When In<sub>4</sub>Sb<sub>3</sub>Se (space group #121) is calculated with r²SCAN+SOC, the mean density of states in a window of roughly ±0.4 eV centred on E<sub>F</sub> is 0.291 states/eV per atom.
We ran SevenNet-l3i5 (machine-learned potential) on ZnAuNiY (space group #160) and found that its second-order elastic constant C<sub>44</sub> is 35.99 GPa, its ν<sub>H</sub> is 0.356, its longitudinal sound speed in the polycrystalline material is 3.787 km/s, its transverse elastic wave velocity in the polycrystal is 1.792 km/s and its Debye temperature from elastic constants is 226.4 K.
We ran PET-OMAD-S (machine-learned potential) on Al<sub>2</sub>Ga<sub>3</sub>InAs<sub>6</sub> (space group #25) and found that its Hill-averaged shear modulus G<sub>H</sub> is 33.36 GPa, its Young's modulus (Voigt–Reuss–Hill average) is 84.88 GPa, its ν<sub>H</sub> is 0.272, its empirically predicted hardness H<sub>V</sub> is 5.037 GPa, its longitudinal sound speed in the polycrystalline material is 4.693 km/s and its transverse elastic wave velocity in the polycrystal is 2.625 km/s.
When Mo<sub>3</sub>NbS<sub>4</sub>Se<sub>2</sub>Te<sub>2</sub> (space group #156) is calculated with r²SCAN+D3(BJ), the mean density of states in a window of roughly ±0.4 eV centred on E<sub>F</sub> is 0.342 states/eV per atom, the Hill-averaged shear modulus G<sub>H</sub> is 30.98 GPa, the Young's modulus (Voigt–Reuss–Hill average) is 77.54 GPa, the second-order elastic constant C<sub>11</sub> is 164.9 GPa, the second-order elastic constant C<sub>12</sub> is 62.68 GPa and the second-order elastic constant C<sub>13</sub> is 10.75 GPa.
We ran SOGGA on Zn<sub>3</sub>AgKS<sub>3</sub>O (space group #8) (remark: doubtful) and found that its m<sub>h</sub>* (harmonic average over directions) is 1.048 mₑ.
We ran MS-B86bl on LiNO2 (space group Imm2, No. 44) and found that its formation energy is -0.75 eV per atom. As measured, LiNO2 (phase not stated) has a formation enthalpy of -372.4 kJ/mol (298 K).
When RuZr<sub>3</sub> (space group #71) is calculated with HSE, the atomic volume is 20.1 Å³ per atom.
We ran r²SCAN on Re<sub>2</sub>SrBa<sub>2</sub>O<sub>8</sub> (space group #166) (remark: not the ground state) and found that its formation energy is -2.30 eV per atom.
We ran r²SCAN+D3(BJ) on TiSSe (space group #164) and found that its formation energy is -1.45 eV per atom.
We ran GGA-PBEsol on Sb<sub>2</sub>Se<sub>3</sub> (antimony(III) selenide) (space group #11) and found that its formation energy is -0.23 eV per atom. As measured, Sb2Se3 (orthorhombic, Pnma) has a formation enthalpy of -127 kJ/mol.
When TiSTe (space group #187) is calculated with GGA-PBEsol, the mean density of states in a window of roughly ±0.2 eV centred on E<sub>F</sub> is 0.807 states/eV per atom, the DOS spin polarization near E<sub>F</sub> is 19.95 % and the maximum atom-resolved spin moment is 0.130 μ_B.
We ran PET-OMat-S (machine-learned potential) on orthorhombic ruthenium diboride (strained +0.75% in shear between [001] and [100]) (remark: without LO-TO splitting) and found that its ω<sub>max</sub>(Γ) is 801 cm^-1.